{"compound": "ordered Sn0.125Ge0.625Si0.25", "space_group": "No. 160", "system": "under an applied pressure of 1.5 GPa", "method": "PBE", "remark": "doubtful", "electronic density of states near the Fermi level (within about 0.2 eV) [states/eV per atom]": 0.023}
{"compound": "CoPtNi2Si4", "space_group": "Pm", "system": "+2.4% biaxial strain in the (001) plane", "method": "rSCAN", "electronic density of states near the Fermi level (within about 0.2 eV) [states/eV per atom]": 0.278}
{"compound": "orthorhombic Cu2GeSe3", "system": "(001)-plane biaxial strain: +1%, cell clamped out of plane", "method": "WC", "electronic density of states near the Fermi level (within about 0.2 eV) [states/eV per atom]": 0.165}
{"compound": "Ti2CCl2", "space_group": "P-3m1", "method": "LDA (VWN)", "electronic density of states near the Fermi level (within about 0.2 eV) [states/eV per atom]": 0.324}
{"compound": "ordered GaSb0.75As0.25", "space_group": "No. 215", "system": "[001] axis strained uniaxially by +1%", "method": "PBE+D3(BJ)", "electronic density of states near the Fermi level (within about 0.2 eV) [states/eV per atom]": 0.021}
{"compound": "CdSnS3", "space_group": "No. 155", "system": "strained +3% in shear between [0001] and [11-20]", "method": "LDA", "remark": "doubtful: the k-mesh, or the interpolation on it, may be too coarse", "electronic density of states near the Fermi level (within about 0.2 eV) [states/eV per atom]": 0.024}
{"compound": "MgNbOs2C4", "space_group": "No. 99", "method": "PBE", "electronic density of states near the Fermi level (within about 0.2 eV) [states/eV per atom]": 0.310}
{"compound": "IrSi", "space_group": "No. 221", "system": "under an applied pressure of 1.5 GPa", "method": "WC", "electronic density of states near the Fermi level (within about 0.2 eV) [states/eV per atom]": 1.138, "average electron speed at the Fermi level [10⁵ m/s]": 3.458}
{"compound": "AlB2-type HfB2", "system": "[0001] axis strained uniaxially by +3%", "method": "PBEsol", "electronic density of states near the Fermi level (within about 0.2 eV) [states/eV per atom]": 0.093, "energy relative to the unstrained structure [meV/atom]": 10.96, "uniaxial stress (+ tensile, − compressive) [GPa]": 12.13}
{"compound": "B2 SiRu", "method": "r2SCAN", "electronic density of states near the Fermi level (within about 0.2 eV) [states/eV per atom]": 0.130}
{"compound": "VSnSe4", "system": "freestanding sheet, uniaxially strained by +2% along a shortest lattice vector", "method": "PBEsol", "electronic density of states near the Fermi level (within about 0.2 eV) [states/eV per atom]": 0.486, "energy relative to the unstrained structure [meV/atom]": 1.828, "in-plane uniaxial stress (+ tensile, − compressive) [N/m]": 0.892}
{"compound": "TiWC2", "space_group": "R-3m", "method": "r2SCAN", "electronic density of states near the Fermi level (within about 0.2 eV) [states/eV per atom]": 0.300, "average electron speed at the Fermi level [10⁵ m/s]": 6.115}
{"compound": "Mn3Ni2AgP3", "space_group": "Amm2", "system": "+1.6% biaxial strain in the (001) plane, other dimensions held", "method": "PBEsol", "electronic density of states near the Fermi level (within about 0.2 eV) [states/eV per atom]": 0.706, "spin polarisation of the electronic states near the Fermi level [%]": -25.37, "maximum atom-resolved spin moment [μB]": 2.432, "energy relative to the unstrained structure [meV/atom]": 5.662, "mean biaxial stress (tension positive) [GPa]": 4.812}
{"compound": "ordered PtNiGe0.5Si1.5", "space_group": "No. 6", "system": "[100] axis strained uniaxially by +2%", "method": "PBEsol", "electronic density of states near the Fermi level (within about 0.2 eV) [states/eV per atom]": 0.257, "energy relative to the unstrained structure [meV/atom]": 2.973, "uniaxial stress (+ tensile, − compressive) [GPa]": 3.507}
{"compound": "PdAu3Cu", "space_group": "No. 156", "method": "rev-vdW-DF2", "electronic density of states near the Fermi level (within about 0.2 eV) [states/eV per atom]": 0.338}
{"compound": "wurtzite GaBi", "space_group": "No. 186", "system": "under an applied pressure of 2 GPa", "method": "r2SCAN", "electronic density of states near the Fermi level (within about 0.2 eV) [states/eV per atom]": 0.035}
{"compound": "WMoP2I2", "space_group": "P-6m2", "method": "rev-vdW-DF2", "electronic density of states near the Fermi level (within about 0.2 eV) [states/eV per atom]": 0.909}
{"compound": "SnSi4CGe4", "space_group": "No. 160", "method": "PBEsol", "electronic density of states near the Fermi level (within about 0.2 eV) [states/eV per atom]": 0.126}
{"compound": "AuIn4", "space_group": "No. 12", "system": "biaxially strained by -1% in the (100) plane", "method": "PBEsol", "electronic density of states near the Fermi level (within about 0.2 eV) [states/eV per atom]": 0.397, "energy relative to the unstrained structure [meV/atom]": 1.741, "mean biaxial stress (tension positive) [GPa]": -0.883}
{"compound": "Ba2CdOsO6", "space_group": "Fm-3m", "method": "rev-vdW-DF2", "electronic density of states near the Fermi level (within about 0.2 eV) [states/eV per atom]": 0.512, "spin polarisation of the electronic states near the Fermi level [%]": 93.79, "maximum atom-resolved spin moment [μB]": 1.272}
{"compound": "SnMoO4", "space_group": "No. 65", "system": "biaxially strained by +1.5% in the (001) plane", "method": "LDA", "electronic density of states near the Fermi level (within about 0.2 eV) [states/eV per atom]": 0.409, "spin polarisation of the electronic states near the Fermi level [%]": 64.25, "maximum atom-resolved spin moment [μB]": 1.698}
{"compound": "hexagonal WN", "space_group": "No. 187", "system": "[1-100] axis strained uniaxially by -1%", "method": "PBEsol", "electronic density of states near the Fermi level (within about 0.2 eV) [states/eV per atom]": 0.497, "average electron speed at the Fermi level [10⁵ m/s]": 7.243, "energy relative to the unstrained structure [meV/atom]": 1.739, "uniaxial stress (+ tensile, − compressive) [GPa]": -5.552}
{"compound": "AgAu2In", "space_group": "No. 216", "method": "PBEsol", "electronic density of states near the Fermi level (within about 0.2 eV) [states/eV per atom]": 0.269, "average electron speed at the Fermi level [10⁵ m/s]": 13.22}
{"compound": "Sr2NbSnO6", "space_group": "P4/mmm", "method": "PBEsol", "electronic density of states near the Fermi level (within about 0.2 eV) [states/eV per atom]": 0.326}